Simulation summary

r2SCAN+D3(BJ) gives BiNO2F6 (Cmmm) (at 1.5 GPa) a computed minimum direct band gap of 3.713 eV.

DFT (PBEsol) predicts that Zn7S6Se (R3m) has a computed minimum direct band gap of 1.546 eV.

hybrid DFT (HSE06) gives MgBaO2 (P4/nmm) (at p = 12 GPa) a computed minimum direct band gap of 4.470 eV.

hybrid DFT (HSE06) gives Ca3SrTe2S2 (Cmmm) (+1.5% biaxial (001) strain at constant perpendicular cell length) a computed minimum direct band gap of 2.766 eV.